Calculated properties

Th$_{3}$WN$_{6}$ (Cmc2$_{1}$, no. 36), (110) surface / r2SCAN / ionization potential (IP): 4.31 eV
Ga2BP3O12 (P63/m), (0001) surface / r2SCAN / ionization potential (IP): 6.99 eV
Sn$_{2}$Sb$_{2}$Te$_{5}$ (P$\bar{3}$m1, no. 164), (0001) surface / r2SCAN / ionization potential (IP): 4.93 eV
Ho3VO6 (R-3), (21-31) surface / r2SCAN (remark: 4f levels left out) / ionization potential (IP): 3.28 eV